First-principles data

formula  space group  system  method  remark  result
monoclinic CoNi5  C2/m, monoclinic  under biaxial strain of -1% in the (001) plane  optB88-vdW  -  density of states N(E) averaged over approximately EF ± 0.2 eV 1.269 states/eV per atom; near-EF spin polarization -75.50 %; highest spin moment of any atom 1.646 μB
hexagonal FePtSi  P63/mmc, hexagonal  -  DFT (LDA)  -  density of states N(E) averaged over approximately EF ± 0.2 eV 1.080 states/eV per atom; near-EF spin polarization -54.77 %; highest spin moment of any atom 2.086 μB
tetragonal Al8Pb  I4/mmm, tetragonal  -  DFT-HSE06  -  density of states N(E) averaged over approximately EF ± 0.2 eV 0.372 states/eV per atom
tetragonal Co2GeSi2V  P4/mmm, tetragonal  -  DFT-PBEsol  -  density of states N(E) averaged over approximately EF ± 0.2 eV 0.770 states/eV per atom; near-EF spin polarization -5.46 %; highest spin moment of any atom 0.240 μB
TiNbSn2As2  P4mm  +4.5% biaxial strain in the (001) plane, other dimensions held  DFT-HSE06  -  density of states N(E) averaged over approximately EF ± 0.2 eV 0.280 states/eV per atom; strain energy 65.84 meV atom⁻¹; ⟨σ∥⟩ (tension positive) 10.61 GPa
rhombohedral Hf5Se3Zr  R3, rhombohedral  -  DFT-HSE06  -  density of states N(E) averaged over approximately EF ± 0.2 eV 0.247 states/eV per atom
hexagonal CdGaSc  P-6m2, hexagonal  -  DFT (LDA)  -  density of states N(E) averaged over approximately EF ± 0.2 eV 0.658 states/eV per atom; Fermi velocity averaged over the Fermi surface 4.592 10⁵ m/s
SrCaAu2Ga2  P-3m1  -3% uniaxial strain along [0001]  PBEsol+D3(BJ)+SOC  doubtful: the k-mesh, or the interpolation on it, may be too coarse  density of states N(E) averaged over approximately EF ± 0.2 eV 0.547 states/eV per atom
orthorhombic Ag2Al6MoNi  Amm2, orthorhombic  at p = 6 GPa  DFT-r2SCAN  -  density of states N(E) averaged over approximately EF ± 0.2 eV 0.278 states/eV per atom
tetragonal CCrFe2Sn  P4/mmm, tetragonal  under biaxial strain of -1% in the (001) plane  MGGAC  -  density of states N(E) averaged over approximately EF ± 0.2 eV 0.667 states/eV per atom; near-EF spin polarization -42.59 %; highest spin moment of any atom 2.155 μB
rhombohedral CGaW2  R3m, rhombohedral  with the lattice vectors of Nb2GaC  DFT-r2SCAN  -  density of states N(E) averaged over approximately EF ± 0.2 eV 0.620 states/eV per atom; Fermi velocity averaged over the Fermi surface 4.912 10⁵ m/s; Voigt–Reuss–Hill shear modulus 69.59 GPa; Hill-averaged Young's modulus 177.2 GPa; stiffness matrix element C11 222.0 GPa; stiffness matrix element C12 68.86 GPa
CaAu4P2  R-3m  -  SOGGA  -  density of states N(E) averaged over approximately EF ± 0.2 eV 0.200 states/eV per atom
cubic CaCu4In  F-43m, cubic  under biaxial strain of +3% in the (110) plane  OFR2  -  density of states N(E) averaged over approximately EF ± 0.2 eV 0.476 states/eV per atom
orthorhombic MgNZr2  Cmcm, orthorhombic  -  DFT-r2SCAN  -  density of states N(E) averaged over approximately EF ± 0.2 eV 0.481 states/eV per atom; Voigt–Reuss–Hill shear modulus 72.03 GPa; Hill-averaged Young's modulus 176.6 GPa; νH 0.226; aggregate compressional wave velocity VP 6.237 km/s; aggregate shear-wave velocity VS 3.712 km/s
cubic Be5Fe  F-43m, cubic  -3% [001] uniaxial strain  optB88-vdW+SOC  -  density of states N(E) averaged over approximately EF ± 0.2 eV 0.535 states/eV per atom; highest spin moment of any atom 1.209 μB; max. abs. orbital moment on a single atom 0.083 μB
Mg2Sc6O  Fm-3m  -3% biaxial strain in the (110) plane  DFT-HSE06  -  density of states N(E) averaged over approximately EF ± 0.2 eV 0.684 states/eV per atom; strain energy 18.69 meV atom⁻¹; ⟨σ∥⟩ (tension positive) -5.034 GPa
tetragonal CoCuLa2Mg  P4/mmm, tetragonal  with the lattice vectors of MgLa2CoAg  DFT-PBEsol  -  density of states N(E) averaged over approximately EF ± 0.2 eV 0.675 states/eV per atom; highest spin moment of any atom 0.000 μB
orthorhombic Mn2SnW3  Cmmm, orthorhombic  -  DFT-PBEsol  -  density of states N(E) averaged over approximately EF ± 0.2 eV 0.620 states/eV per atom; near-EF spin polarization 52.40 %; highest spin moment of any atom 1.127 μB
tetragonal AgAl5Cu4  P4/mmm, tetragonal  with the lattice vectors of Cu4NiAl5  DFT-PBEsol  -  density of states N(E) averaged over approximately EF ± 0.2 eV 0.314 states/eV per atom; stiffness matrix element C11 142.0 GPa; stiffness matrix element C12 181.5 GPa; stiffness matrix element C13 180.6 GPa; stiffness matrix element C33 156.5 GPa; stiffness matrix element C44 63.47 GPa
tetragonal CdPbSe3Sn  I4mm, tetragonal  -  WC  -  density of states N(E) averaged over approximately EF ± 0.2 eV 0.069 states/eV per atom
orthorhombic Pt4Rh3  Immm, orthorhombic  -1.2% [001] uniaxial strain  DFT-r2SCAN  -  density of states N(E) averaged over approximately EF ± 0.2 eV 1.716 states/eV per atom; strain energy 1.944 meV atom⁻¹; σ (uniaxial, tension positive) -3.759 GPa
Pt2VTeSe5  Cm  -  DFT-HSE06  -  density of states N(E) averaged over approximately EF ± 0.2 eV 0.145 states/eV per atom; near-EF spin polarization -10.16 %; highest spin moment of any atom 1.322 μB
Fe7Ni2  P-3m1  +3.6% biaxial strain in the (0001) plane, other dimensions held  DFT-HSE06  -  density of states N(E) averaged over approximately EF ± 0.2 eV 0.284 states/eV per atom; near-EF spin polarization -15.62 %; highest spin moment of any atom 3.264 μB
Zr3Se5Te  R3  -3% biaxial strain in the (0001) plane  DFT-PBEsol  -  density of states N(E) averaged over approximately EF ± 0.2 eV 0.156 states/eV per atom
tetragonal Co2GaHf2InIr2  P-4m2, tetragonal  under biaxial strain of -1% in the (001) plane  DFT-PBEsol  -  density of states N(E) averaged over approximately EF ± 0.2 eV 0.605 states/eV per atom; strain energy 3.398 meV atom⁻¹; ⟨σ∥⟩ (tension positive) -3.471 GPa
orthorhombic CuPt2Zn  Pmmm, orthorhombic  -  WC  -  density of states N(E) averaged over approximately EF ± 0.2 eV 0.357 states/eV per atom; Fermi velocity averaged over the Fermi surface 7.115 10⁵ m/s; total energy with respect to the I4/mmm structure 6.91 meV atom⁻¹
orthorhombic Fe2Ni2Re3  Imm2, orthorhombic  at p = 15 GPa  DFT-PBEsol  -  density of states N(E) averaged over approximately EF ± 0.2 eV 0.865 states/eV per atom; near-EF spin polarization -13.53 %; highest spin moment of any atom 1.919 μB
orthorhombic AgCoFeV  Pmmm, orthorhombic  -  DFT (LDA)  doubtful  density of states N(E) averaged over approximately EF ± 0.2 eV 0.799 states/eV per atom; Fermi velocity averaged over the Fermi surface 2.004 10⁵ m/s; near-EF spin polarization -80.78 %; highest spin moment of any atom 1.286 μB; spin-orbit-induced magnetic anisotropy energy (positive for an easy axis) 0.002 meV atom⁻¹; magnetocrystalline anisotropy energy per unit volume (positive values favor an easy axis) 0.030 MJ/m³
tetragonal Cu5Ni3  P4mm, tetragonal  +2% [110] uniaxial strain  v2-sregTM  -  density of states N(E) averaged over approximately EF ± 0.2 eV 0.905 states/eV per atom
orthorhombic NbSi4Ti2V  Pmmm, orthorhombic  under biaxial strain of -4.5% in the (010) plane  OFR2  -  density of states N(E) averaged over approximately EF ± 0.2 eV 0.427 states/eV per atom; strain energy 75.19 meV atom⁻¹; ⟨σ∥⟩ (tension positive) -20.60 GPa
hexagonal ordered Mo0.5W0.5C  P-6m2, hexagonal  -  DFT-r2SCAN  -  density of states N(E) averaged over approximately EF ± 0.2 eV 0.172 states/eV per atom; Fermi velocity averaged over the Fermi surface 5.310 10⁵ m/s; Voigt–Reuss–Hill shear modulus 277.1 GPa; Hill-averaged Young's modulus 669.8 GPa; stiffness matrix element C11 694.5 GPa; stiffness matrix element C12 224.8 GPa
tetragonal CuGaNi2  P4/mmm, tetragonal  with the lattice vectors of Ni2CuSn  SCAN+rVV10  -  density of states N(E) averaged over approximately EF ± 0.2 eV 0.395 states/eV per atom; highest spin moment of any atom 0.000 μB